InAl2GaAsPSb2 (space group P1), 2 + 2 superlattice by HSE06 → avg. distance from As to its 4 NNs 2.506 Å